Nb3TiGe2Sn2 [P3m1]
functional: LDA
formation energy: -0.21 eV per atom